DFT results

According to transition-state theory on r²SCAN+rVV10, the reaction Si-C + H2 → Si-H + H-C of one molecule with one Si-C bond in a-SiBCN containing 8 at.% H (Si28B24N54C8H10 cell) (at one 1.96 Å bond picked as typical, with the attacked Si bonded to 3 N and 1 C, and the leaving C to 1 B and 3 Si at angles of 80°, 108° and 134° to the bond) (remark: not checked against measurements; the glass is a bond-switching model; other bonds change too; no tunnelling or back reaction) has a pre-exponential factor including the ZPE term at 25 °C (log10 of the value in s⁻¹) of 13.7, a pre-exponential factor including the ZPE term at 400 °C (log10 of the value in s⁻¹) of 13.4 and a pre-exponential factor including the ZPE term at 900 °C (log10 of the value in s⁻¹) of 13.2.
At the r²SCAN+rVV10 level, the polar Pca2₁ phase of Hf0.5Zr0.5O2 with 3.12 cat.% Lu and 3.12 cat.% Ta (stress-free, one quasi-random Hf15Zr15LuTaO64 cell, uniform polarization reversal with oxygen crossing the cation planes, through Pbcm) shows a V‡ per cation site of 32.68 Å3 and a calculated bandgap (at the transition state) of 4.24 eV.
At the LAK on r²SCAN geometries level, a Ga atom (bonded to 4 O at 1.84 to 1.87 Å) (the lower in coupling of 2 such) in amorphous multicomponent oxide with In, Ga and Zn cations in a mole ratio of 2:2:1 (defect-free, quenched sample 5) (remark: such values missed their lab check; a learned potential made the glass) shows a gallium-71 quadrupolar coupling C_Q of -10.1 MHz.
At the harmonic transition-state theory on rev-vdW-DF2 level, MoO(OH)* → MoO* + OH* on Mo(110) (remark: this method missed its lab check on barriers) shows a log10 of the forward rate constant in s⁻¹ at 200 °C of 7.7, a log10 of the forward rate constant in s⁻¹ at 300 °C of 8.6, a log10 of the forward rate constant in s⁻¹ at 400 °C of 9.3 and a base-10 logarithm of the per-site reverse rate constant in s⁻¹ at 300 °C and unit coverages of 10.1.
At the r²SCAN-D4//ωB97X-D3(BJ) level, the gas-phase dissociation MnMe(CO)3 → MnMe(CO)2 + CO (remark: not checked against measurements; a ground state's spin is unsure) shows a BDE at 0 K of 1.70 eV.
According to CCSD(T)//PBE0-D3(BJ), the gas-phase reaction SiCl3(OiPr) → SiCl3(OH) + propene (remark: not checked against measurements) has a ΔH‡ (298 K), one step of 229.9 kJ mol⁻¹.
According to r²SCAN+rVV10, MgCp2 adsorbed on hydroxylated bixbyite Y2O3(111), with 3.1 bridging OH per nm² (coverage 0.52 per nm², intact) (remark: partly dissociated, with a bond stretched by over 18%) has a shortest C_ads–Y_surf bond distance of 2.99 Å, a shortest Mg_ads–O_surf bond distance of 1.91 Å, a largest change in Mg-C bond length on adsorption of 1.882 Å and a largest Δr(C–C) upon adsorption of -0.013 Å.
According to r2SCAN, C migration by the interstitial mechanism in Cu in Fm-3m (path: the lowest for long-range travel) (remark: the same calculation in PBEsol missed its lab check) has a minimum eigenvalue of ΔPij = Pij(saddle) − ⟨Pij(ground state)⟩, averaged over orientations, P being the elastic dipole tensor (positive for expansion) of -4.3 eV, an intermediate principal component of the activation elastic dipole, saddle point minus orientation-averaged ground state (positive if it expands the crystal) of -2.7 eV and a largest principal value of the saddle-point elastic dipole tensor relative to the orientationally averaged ground-state dipole tensor (positive for lattice expansion) of 12.3 eV.
At the r2SCAN level, an O atom (bonded to 2 In, 1 Ga and 1 Zn; 3.74 Å from the defect) at an O vacancy holding one H (charge +1; as H on metal; the missing O was bonded to 3 In and 1 Zn; nearest metals Zn at 1.8 Å, In at 2.2 Å, In at 2.3 Å, In at 2.5 Å and In at 3.6 Å) in amorphous multicomponent oxide with In, Ga and Zn cations in a mole ratio of 5:1:3 (remark: not checked against measurements; a learned potential made the glass; without the cell's charged background, about 0.2 eV higher per unit of positive charge; with the core hole its sign may differ) shows an initial-state oxygen 1s core-electron binding energy minus its mean value in the film without defects of 0.80 eV and an initial-state chemical shift of the O 1s XPS binding energy from the same atom's defect-free value of 0.17 eV.
According to a collision-limit estimate on PBE0-D3(BJ), the gas-phase reaction B(NHMe)3 → B(NHMe)2 + NHMe (remark: not checked against measurements) has an upper-limit estimate of log10(k∞ / s⁻¹) at T = 200 °C of -32.3, an upper-limit estimate of log10(k∞ / s⁻¹) at T = 300 °C of -23.2 and an upper-limit estimate of log10(k∞ / s⁻¹) at T = 400 °C of -16.8.
According to r²SCAN+rVV10, wurtzite AlN with B on 8.33% of the cation sites, with the dopants confined to every second basal plane (stress-free, Al44B4N48 cell, single domain) (remark: not checked against measurements) has a stiffness tensor element c11 of 421 GPa, a stiffness tensor element c12 of 145 GPa, a stiffness tensor element c13 of 112 GPa, a stiffness tensor element c33 of 399 GPa and a stiffness tensor element c44 of 127 GPa.
At the r²SCAN molecular dynamics level, one impact of a neutral 4 eV Xe atom on uncovered Pt(111) substrate (incident at 45° from the normal, on a line that passes 1.84 Å from Pt at the top and 1.91 Å from Pt at the top, slab at 0 K, depths below the host's highest atom, negative above it) (remark: one trajectory, not a mean) shows an Ek(slab) after 502.7 fs of 0.48 eV.
According to LDA, a (111) superlattice composed of the perovskites SrTiO3 and SrSnO3 (1 and 1 cation planes in turn, stress-free, space group P21/c, pseudocubic axes a ≤ b ≤ c) (remark: the same calculation in r2SCAN+rVV10 missed its lab check; omits the quantum motion that keeps real SrTiO3 non-polar) has a soft TO mode frequency for E ∥ a of 152 1/cm, a soft-mode frequency along the b axis of 148 1/cm, a soft-mode frequency along the c axis of 148 1/cm, a soft-mode fraction of the ionic dielectric constant along a of 0.24, a soft-mode dielectric strength normalised to the sum over all polar phonons (E ∥ b) of 0.10 and a soft-mode share of the c-axis lattice permittivity of 0.10.
At the RPBE//rev-vdW-DF2 level, Ru(acac)3 adsorbed on Ru(0001) precovered with 0.6 acac per nm² (1.59 nm² cell, acac: acetylacetonate) (remark: the same calculation in rev-vdW-DF2 missed its lab check on clean surfaces) shows an E_ads (negative if bound) of 1.34 eV and an adsorption energy difference from the bare surface (positive if weaker) of 0.28 eV.
At the a mean-field microkinetic model on optB88-vdW//rev-vdW-DF2 (worse than guessing on published processes) level, thermal ALD of RhAl on Al/Rh-terminated RhAl(110) from [RhCl(CO)2]2, then Al(N(CH3)2)3, then H2 (doses: 10 Pa for 2 s then 100 Pa for 10 s then 100 Pa for 10 s, with 5 s purges) (remark: this model missed its lab check; growth from the precursor alone may be false; the model has no sink for the precursor's carbon, so any that stays limits growth; self-limited growth, with solid C favoured) shows a net Al growth per cycle at 200 °C of 8.9 atoms/nm² and a net Rh growth per cycle at 200 °C of 8.9 atoms/nm².
At the RPBE//rev-vdW-DF2 level, cyclo[CH(SiH)CHCHCHCH]* → C5H5* + SiH* on the Si-terminated PtSi(011) surface (b < a < c) shows an activation energy (Ea) relative to the adsorbed reactant state of 0.73 eV.
According to r²SCAN ΔSCF, the fluorine-germanium pair (F(i)–Ge(Si)) in α-quartz SiO2 in P3221, #154 (charge -1, atom: Ge with 4 O at 1.78 to 1.83 Å and 1 F at 1.84 Å, part of the defect) (remark: such values missed their lab check) has a Ge 2p core-level binding energy shift relative to substitutional Ge on the Si site in charge state 0 of -1.62 eV, an initial-state contribution to the Ge 2p core-level shift relative to substitutional Ge on the Si site in charge state 0 of -1.61 eV and a final-state contribution to the Ge 2p core-level shift relative to Ge on the Si site in charge state 0 of -0.01 eV.
At the r²SCAN+rVV10 level, the band of the Al-O stretch of OH bonded to Al (one mode per cell) on OH/H-terminated AlN(10-10) (one OH on each surface Al, one H on each surface N) (0.9 nm² cell) shows a ν̃_harm of 807 1/cm and a harmonic freq. (deuterated, H → D) of 818 1/cm.
According to r²SCAN-D4//ωB97X-D3(BJ), the gas-phase dissociation Zr(allyl)Cl3 → Zr(allyl)Cl2 + Cl (remark: not checked against measurements) has a BDE at 0 K of 4.42 eV.
According to r²SCAN-D4//ωB97X-D3(BJ), gaseous MnF3 (name: manganese trifluoride) (remark: not checked against measurements) has an IP_ad of 11.15 eV, an E(neutral) − E(anion) with both at the neutral equilibrium geometry of 1.98 eV, an EA_adiab of 2.87 eV and an anion VDE of 4.07 eV.
According to binary-encounter-Bethe (BEB) theory on Hartree-Fock orbitals with an ωB97M-V threshold, gaseous Ta(OEt)3 (name: triethoxotantalum) (remark: not checked against measurements; Hartree-Fock's electronic state may differ from DFT's) has a total ionization cross section at an incident electron energy of 8 eV of 1.23 Å², a total ionization cross section at an incident electron energy of 10 eV of 2.14 Å², a total ionization cross section at an incident electron energy of 12 eV of 2.86 Å², a total ionization cross section at an incident electron energy of 15 eV of 4.85 Å², a total ionization cross section at an incident electron energy of 20 eV of 9.77 Å² and a total ionization cross section at an incident electron energy of 30 eV of 17.5 Å².
According to a collision-limit estimate on ωB97M-V//PBE0-D3(BJ) with Lindemann falloff, the gas-phase reaction ZrCl4 → ZrCl3 + Cl (remark: not checked against measurements) has a log k upper limit (base 10, k in s⁻¹) at 300 °C and 100 Pa N2 of -26.0.
According to PBEsol on r²SCAN geometries, Rh migration by the vacancy mechanism in Rh in Fm-3m (self-diffusion) has an activation energy of diffusion with equilibrium vacancies of 4.26 eV.
At the r²SCAN+rVV10 level, a freestanding HfO2 membrane with (001) faces and 6 cation layers, derived from the polar oIII polymorph (Pca2_1) (polar axis c, 1×2 cell, with 2 × (OH⁻ added on the positive face and H⁺ added on the negative face), doped with 1 Ca for Hf and 1 O vacancy per 52 Å² cell, dopants in the middle layers) (remark: not checked against measurements; sensitive to the arrangement of H; its sign can depend on which middle layer the dopants took) shows a doping-induced change in the vacuum level difference (positive polar surface minus negative polar surface) of -1.43 eV.